Computed values

DFT (r2SCAN) gives the (10-11) surface of Ba7CaIr2O12 (R32) (O-terminated, with 2 Ba beneath, from the bulk band edges) (remark: The ionisation energy lies outside the usual range, so it may be wrong) an ionization potential of 1.7 eV. DFT (r2SCAN) predicts that the (1 0 0) surface of BeP2O6 (C222_1) (terminated by half a layer of O, with half a layer of P, 2 O, half a layer of O and Be2P beneath, from the bulk band edges) has an electron affinity (EA) of 2.2 eV. DFT (r2SCAN) predicts that the (0001) surface of Zr2SbP (P6_3/mmc) (Zr-terminated, with P beneath and, on the other side, Sb-terminated, with Zr beneath) has a surface energy averaged over both terminations of 2.06 J/m^2 and a half the trace of the mean surface stress tensor (tensile positive) of 3.4 N/m. r²SCAN+rVV10 with HSE06 band edges gives Sb vacancy in ScSb3Te6 (R-3m) an ε(−3/+1) − E_v of 0.36 eV and an E_c − ε(−3/+1) of 0.62 eV.